With r2SCAN meta-GGA, we obtain for thallium cobalt trichloride [No. 194] (+−+− spin arrangement) (remark: doubtful: the cells may be in different spin or electronic states, so their differences needn't come from the stated change) a calculated band gap of 0.0 eV. With DD-RSH-CAM, we obtain for Br2 Cd1 I4 In1 Rb1 [No. 5] a calculated band gap of 4.0 eV. Calculations on C10H8Cl2F2N2Pt [No. 2] (under 0.5 GPa pressure) with HSE06+D3(BJ) yield a calculated band gap of 3.7 eV. Calculations on Bi2 Cl1 S4 Y1 [No. 12] (under 0.5 GPa pressure) with HSE06 hybrid DFT yield a calculated band gap of 2.5 eV. With WC, we obtain for TiGeSe [P4/nmm] (+1% uniaxial strain along [100]) a calculated band gap of 0.0 eV. Calculations on Fe1 Ir1 Nb1 Ni1 [No. 47] with DFT-LDA yield a calculated band gap of 0.0 eV. Calculations on F7 Ga1 Rb1 Sc1 [No. 38] (uniaxially strained by -2.4% along [001]) with HSE06 hybrid DFT yield a calculated band gap of 7.3 eV. With BEEF-vdW, we obtain for Fe2 Pt7 [No. 162] (uniaxially strained by +1.5% along [0001], zero transverse strain) a calculated band gap of 0.0 eV. With HSE06 hybrid DFT, we obtain for Ba5 I6 Se2 [No. 12] a calculated band gap of 2.9 eV. With LAK, we obtain for Al2 Ba1 Hf2 O8 [No. 147] a calculated band gap of 4.4 eV. Calculations on a sheet of ordered Hf0.8Zr0.2Se2 with HISS+SOC yield a calculated band gap of 1.5 eV. Calculations on stannite Cu2HgSiTe4 [I-42m] (+2% uniaxial strain along [100], other dimensions held) with HSE06 hybrid DFT yield a calculated band gap of 0.8 eV.